## NZP (sodium zirconium phosphate), n-type conduction
r²SCAN with spin–orbit coupling results
remark: The electrons are so heavy that they may hop rather than move in bands, which the calculation assumes
Seebeck coefficient at 900 K (doping 1e+18 per cm³): -814 μV/K
Seebeck coefficient at 900 K (doping 1e+19 per cm³): -616 μV/K
Seebeck coefficient at 900 K (doping 1e+20 per cm³): -417 μV/K
Seebeck coefficient at 900 K (doping 1e+21 per cm³): -222 μV/K

## KC₃O₄N₃ [#12], valence-band holes
HSE06 with spin–orbit coupling results
Seebeck coefficient at 900 K (doping 1e+18 per cm³): 660 μV/K
Seebeck coefficient at 900 K (doping 1e+19 per cm³): 462 μV/K
Seebeck coefficient at 900 K (doping 1e+20 per cm³): 268 μV/K
Seebeck coefficient at 900 K (doping 1e+21 per cm³): 96 μV/K